Simulation summary

At the scalar-relativistic r²SCAN level, a two-atom system of uncharged Si and Ar in free space (lowest electronic state identified) shows a HOMO energy at 2.8 Å of -4.67 eV.
At the scalar-relativistic r²SCAN level, a two-atom system of uncharged Si and As in free space (lowest electronic state identified) shows a HOMO energy at 1.8 Å of -6.60 eV and a HOMO energy at 2 Å of -6.20 eV.